Ti15Mn8Co8Ga (No. 216) was studied in r²SCAN, where its total magnetic moment per atom equals 0.00 μB/atom. ZrTi2Si (I4/mmm) was studied in r²SCAN, where its total magnetic moment per atom equals 0.00 μB/atom. La2Ge2VN5 (No. 36) was studied in r²SCAN, where its total magnetic moment per atom equals 0.00 μB/atom. MoSe4 (No. 123) was studied in r2SCAN+rVV10, where its total magnetic moment per atom equals 0.00 μB/atom. Tl2CoF6 (No. 216) was studied in r²SCAN, where its total magnetic moment per atom equals 0.00 μB/atom. Within r2SCAN+U, CuNi2O3 (No. 40) is found to have a total magnetic moment per atom of 0.00 μB/atom. Within r²SCAN, ZnO2 (Pa-3) is found to have a total magnetic moment per atom of 0.00 μB/atom. Within r2SCAN+U, Y3TiO6 (No. 1) is found to have a total magnetic moment per atom of 0.00 μB/atom. Within r²SCAN, LuSc3Mo2N6 (No. 21) is found to have a total magnetic moment per atom of 0.00 μB/atom. Y2Be2ZrO7 (No. 15) was studied in r²SCAN, where its total magnetic moment per atom equals 0.00 μB/atom. Within r2SCAN+rVV10, CuPtS2 (No. 47) is found to have a total magnetic moment per atom of 0.00 μB/atom. Co2CuGe3 (No. 123) was studied in r²SCAN, where its total magnetic moment per atom equals 0.00 μB/atom. Within r²SCAN, HfGe3 (Imma) is found to have a total magnetic moment per atom of 0.00 μB/atom. Cu3TeS (Im-3) was studied in r²SCAN (remark: the magnetic order is undecided), where its total magnetic moment per atom equals 0.04 μB/atom. NbCr4C2N (R-3m) was studied in r²SCAN, where its total magnetic moment per atom equals 0.00 μB/atom. V3Ir (Fm-3m) was studied in r²SCAN, where its total magnetic moment per atom equals 0.02 μB/atom. Within r²SCAN, FeNi3As8 (No. 10) is found to have a total magnetic moment per atom of 0.00 μB/atom. WMo2N3 (No. 123) was studied in r²SCAN, where its total magnetic moment per atom equals 0.00 μB/atom. Within r2SCAN+rVV10, Hg2ZnS3 (No. 131) is found to have a total magnetic moment per atom of 0.00 μB/atom. Within r²SCAN, TaVI6 (No. 43) (remark: the magnetic order is undecided) is found to have a total magnetic moment per atom of 0.25 μB/atom. Within r²SCAN, Fe9Sn (No. 12) is found to have a total magnetic moment per atom of 2.36 μB/atom. Within r²SCAN, WMo2N (C2/m) is found to have a total magnetic moment per atom of 0.00 μB/atom. Within r2SCAN+U, ZrV2O6 (P21/c) is found to have a total magnetic moment per atom of 0.22 μB/atom. IrWSe5 (No. 4) was studied in r2SCAN+rVV10, where its total magnetic moment per atom equals 0.00 μB/atom. Within r²SCAN, Co5Ge (C2/m) is found to have a total magnetic moment per atom of 1.46 μB/atom. Within r2SCAN+rVV10, NiBBi (P21/m) is found to have a total magnetic moment per atom of 0.00 μB/atom. Mo9Si (No. 194) was studied in r²SCAN, where its total magnetic moment per atom equals 0.00 μB/atom. Within r²SCAN, CaRu2O5 (P42/mnm) is found to have a total magnetic moment per atom of 0.00 μB/atom. Ti3Fe4Ge6 (P21/m) was studied in GGA-PBEsol, where its total magnetic moment per atom equals 0.00 μB/atom. Within r²SCAN, Ni3GaSi2 (No. 191) is found to have a total magnetic moment per atom of 0.00 μB/atom. MgBeTe2 (I-42d) was studied in r2SCAN+rVV10, where its total magnetic moment per atom equals 0.00 μB/atom. Within HSE06+D3, YTaF8 (No. 2) is found to have a total magnetic moment per atom of 0.00 μB/atom.